DFT results

HISS predicts that a regular Si-Si bond near the interface of SiO2 on Si(110) (model 2) (1.8 Å into the Si from interface 2, at a site bonded to 1 O + 3 Si, Fermi level at the VBM of Si) (remark: one site in one model; not checked against measurements) has a formation energy from the neutral site as built (charge 0) of 0.00 eV.